Formula & System & Functional & Remark & Result \\
\hline
oxygen interstitial close to the amorphous HfO₂/amorphous Al₂O₃ interface & 5.8 Å into the amorphous HfO2 from interface 1, bonded to 3 Hf + 1 O at charge +2, bonded to 4 Hf at charge -2 & HISS & one site in one model; a metastable level in HSE06; includes a wider rearrangement of the stack; the defect moves or rebonds away from this site; not converged with the cell's size; its depth differs with its charge; the same calculation in HSE06 missed its lab check & thermodynamic transition level ε(0/-1) relative to the valence band maximum of amorphous HfO₂ 2.32 eV; thermodynamic transition level ε(-1/-2) relative to the valence band maximum of amorphous HfO₂ 1.41 eV \\
nitrogen interstitial close to the amorphous HfO₂/amorphous InGaZn₄O₇ interface & 0.6 Å into the amorphous HfO2 from interface 2, bonded to 3 O at charge +5, bonded to 1 Hf + 1 In + 1 O + 1 Zn at charge -1 & hybrid DFT (HSE06) & one site in one model; includes a wider rearrangement of the stack; not converged with the cell's size; its depth differs with its charge; this method missed its lab check & thermodynamic transition level ε(+4/+3) relative to the valence band maximum of amorphous HfO₂ 1.46 eV; thermodynamic transition level (+4/+3), energy below the conduction band minimum of amorphous HfO₂ 4.09 eV; thermodynamic transition level ε(+3/+2) relative to the valence band maximum of amorphous InGaZn₄O₇ 2.13 eV; thermodynamic transition level (+3/+2), energy below the conduction band minimum of amorphous InGaZn₄O₇ 0.34 eV; thermodynamic transition level ε(+3/+2) relative to the valence band maximum of amorphous HfO₂ 2.14 eV; thermodynamic transition level (+3/+2), energy below the conduction band minimum of amorphous HfO₂ 3.42 eV \\
an O vacancy with added 2 H near the interface of amorphous HfO2 on amorphous SiO2 & 1.5 Å into the amorphous SiO2 from interface 1 & DFT (r2SCAN) & one site in one model; a metastable level in HSE06; the same calculation in HSE06 missed its lab check & thermodynamic transition level ε(+2/+1) relative to the valence band maximum of amorphous HfO₂ 3.44 eV \\
hydrogen interstitial close to the amorphous La₂O₃/amorphous HfO₂ interface & 5.3 Å into the amorphous La2O3 from interface 2, bonded to 1 La + 1 O at charge +1, bonded to 3 La at charge -1 & hybrid DFT (HSE06) & one site in one model; a metastable level; includes a wider rearrangement of the stack; the H stays a proton, with its electrons on the stack's own atoms; this method missed its lab check & thermodynamic transition level ε(0/-1) relative to the valence band maximum of amorphous HfO₂ 2.64 eV; thermodynamic transition level (0/-1), energy below the conduction band minimum of amorphous HfO₂ 2.92 eV \\
arsenic vacancy near the interface between HfO₂ and In-terminated InAs(001) & 1.9 Å into the InAs from interface 1, the upper cation-terminated (001) face of InAs against HfO2, at a site bonded to 4 In & hybrid DFT (HSE06) & one site in one model; one charge is only metastable; includes a wider rearrangement of the stack; not converged with the cell's size; this method missed its lab check & thermodynamic transition level ε(-2/-3) relative to the valence band maximum of amorphous HfO₂ 3.41 eV; thermodynamic transition level (-2/-3), energy below the conduction band minimum of amorphous HfO₂ 2.14 eV; E_t − E_v (-3/-4), InAs 1.88 eV; E_C − E_t (-3/-4, InAs) -1.64 eV; thermodynamic transition level ε(-3/-4) relative to the valence band maximum of amorphous HfO₂ 4.36 eV; thermodynamic transition level (-3/-4), energy below the conduction band minimum of amorphous HfO₂ 1.19 eV \\
interstitial H atom close to the interface of amorphous HfO₂ with single-layer WS₂ & 0.4 Å into the monolayer WS2 from interface 2, bonded to 1 O at charge +1, bonded to 1 Hf at charge -1 & HSE06+D3(BJ) & one site in one model; one charge is only metastable; this method missed its lab check & thermodynamic transition level ε(+1/-1) relative to the valence band maximum of amorphous HfO₂ 4.07 eV; thermodynamic transition level (+1/-1), energy below the conduction band minimum of amorphous HfO₂ 1.49 eV \\
interstitial O near the interface of HfO2 on Ge(001) & 0.5 Å into the Ge from interface 1, the upper (001) face of Ge against HfO2, bonded to 2 Ge at charge +2, bonded to 1 Ge + 1 Hf at charge -2 & hybrid DFT (HSE06) & one site in one model; one charge is only metastable; includes a wider rearrangement of the stack; not converged with the cell's size; this method missed its lab check & thermodynamic transition level ε(+1/0) relative to the valence band maximum of amorphous HfO₂ 1.85 eV; thermodynamic transition level (+1/0), energy below the conduction band minimum of amorphous HfO₂ 3.70 eV \\
V_O defect in the interface region of HfO₂ on GaN(0001) & 3.3 Å into the amorphous HfO2 from interface 1, the Ga face, (0001), of GaN against HfO2, at a site bonded to 4 Hf & hybrid DFT (HSE06) & one site in one model; one charge is only metastable; the glass itself may hold the carrier; not converged with the cell's size; this method missed its lab check & thermodynamic transition level ε(-1/-2) relative to the valence band maximum of amorphous HfO₂ 4.47 eV; thermodynamic transition level (-1/-2), energy below the conduction band minimum of amorphous HfO₂ 1.09 eV \\